DFT results

HISS gives Cu2ZnSiS3Te in Cm, monoclinic an electron effective mass of 0.26 electron masses.

GGA-PBEsol predicts that K2Cd2SSe2 in C2/m, monoclinic has an electron effective mass of 0.19 electron masses.

DFT-LDA predicts that YGaCO in R-3m, rhombohedral has an electron effective mass of 0.55 electron masses.

DFT-LDA gives AuAlS2 in I-42d, tetragonal an electron effective mass of 0.16 electron masses.

GGA-PBEsol gives rock-salt NaBr (+1% uniaxial strain along [110]) an electron effective mass of 0.31 electron masses.

GGA-PBEsol predicts that cubic perovskite BaSiO3 has an electron effective mass of 0.23 electron masses.

GGA-PBEsol predicts that SrMg5P4 in P-3m1, trigonal has an electron effective mass of 0.47 electron masses.

r²SCAN predicts that CdAl2Se3Te in P1, triclinic has an electron effective mass of 0.21 electron masses.